{"compound": "HgMg5Se4Te2", "space_group": "P3m1", "method": "rSCAN", "calculated min. direct gap [eV]": 1.012}
{"compound": "SrCoHgGa2", "space_group": "P4/mmm", "method": "HSE03", "DOS within ~0.2 eV of E_F [states/eV per atom]": 0.464}
{"compound": "Sc4InSnC2", "space_group": "P-6m2", "method": "PBEsol", "DOS within ~0.2 eV of E_F [states/eV per atom]": 0.483, "G_VRH [GPa]": 61.05, "Young's modulus (Voigt–Reuss–Hill average) [GPa]": 150.9, "c11 [GPa]": 190.3, "c12 [GPa]": 63.49, "c13 [GPa]": 41.62}
{"compound": "C₃H₃BrN₂O₃", "space_group": "P2₁/m", "system": "+1% (001) biaxial strain, out-of-plane dimension fixed", "method": "r2SCAN+rVV10", "average electron effective mass [mₑ]": 4.46}
{"compound": "MnFeCoNi", "space_group": "I4̄m2", "method": "PBEsol+DMFT", "largest long-lived d-shell local moment in the paramagnetic state [μ_B]": 1.963, "largest instantaneous d-shell magnetic moment [μ_B]": 2.704}
{"compound": "Cs₂LiFeCl₆", "space_group": "Fm3̄m", "method": "LDA", "remark": "not the ground state", "largest atomic spin magnetic moment [μ_B]": 3.764}
{"compound": "Na₂NiCl₅", "space_group": "I4mm", "method": "HISS", "remark": "doubtful: it relaxed to a cell whose proportions differ from the given one's by over 8%", "calculated VBM–CBM gap [eV]": 1.94}
{"compound": "Hf4SnS9Se", "space_group": "P3m1", "method": "HSE06+D3", "D_calc [g/cm³]": 5.737, "mean nearest-neighbor separation [angstrom]": 2.546, "lattice constant a [angstrom]": 3.635, "lattice parameter c [angstrom]": 30.37, "Sn-site bond length averaged over the 6 nearest neighbours [angstrom]": 2.553}